[r2SCAN+rVV10 on rescaled rev-vdW-DF2 geometries] substitutional O at the Ta site 4.0 Å below the Al-terminated Al3Ta(110) surface, O moves off-site on relaxation (remark: the same calculation in rev-vdW-DF2 missed its lab check on pure metals): O_Ta defect formation energy with chemical potentials from gas-phase H2O minus H2 for O and the elemental solid for Ta = 0.97 eV
[r2SCAN] β-Si3N4 (P63/m, no. 176), N-site P (P_N), site N 6h, charge 0, relaxed off-site P: P off-centering distance d_off = 0.75 angstrom
[HSE06 on r2SCAN geometries] a-InGaZnO4 obtained at a quenching rate of 270 K ps⁻¹, Ga atom (bonded to 5 O; 3.96 Å from the defect) at an O vacancy holding one H (charge -1; as H on metal; the missing O was bonded to 1 In, 1 Ga and 2 Zn; nearest metals Zn at 1.7 Å, Zn at 1.8 Å, Ga at 1.8 Å, In at 2.6 Å and Zn at 3.3 Å) (remark: such values missed their lab check; a learned potential made the glass; it may ionize in a larger cell; metals trap two of the electrons, and in HSE06 such forms are almost never as stable as charge +1): C_Q(⁷¹Ga) = -8.6 MHz
[optB88-vdW//rev-vdW-DF2] Ru(PF2)2* dissociation into Ru(PF2)* and PF2* on Ru(0001) (remark: this method puts whole depositions too far uphill): ΔE_r (each adsorbed species calculated separately) = 0.17 eV